DFT results

- pristine Ru(0001), surface Ru atom (bonded to H and 9 Ru; level with the adsorbate-free surface's top heavy atom; one of 2 alike) beside the adsorbed product of the step Cu(acac)2 → Cu(acac)* + acac*, coverage 0.99 per nm²: RPBE ΔSCF on r²SCAN+rVV10 geometries (remark: its lab check passed, but had no case like this; the product may have lower forms) binding energy of the Ru 3d5/2 photoemission line (zero at the Fermi level, calibrated using one measured line) 279.66 eV, Ru 3d5/2 binding energy shift relative to the substrate peak -0.34 eV